Computed values

r2SCAN+rVV10 run on C10H12FeN6O2PdS4 (P-1) finished: average Fe Bader charge = 1.66 e, average Pd Bader charge = 0.37 e, average C Bader charge = 0.54 e, average O Bader charge = -1.20 e, average N Bader charge = -1.36 e, average H Bader charge = 0.16 e
r2SCAN run on W2Rh3Ir3 (Amm2) finished: resistivity–mean free path product along the worst axis = 11.7 ×10⁻¹⁶ Ω m²